Crystal  Symmetry  Method  Remark  Energy of mixing from Cu3TaS4 and Cu3TaSe4 in the P-43m structure [meV/atom]
TaCu3SeS3  R3m  LDA  doubtful: it includes the strain energy of another functional's geometry  -4.392
TaCu3Se2S2  Cmm2  rev-vdW-DF2  doubtful: it includes the strain energy of another functional's geometry  -4.611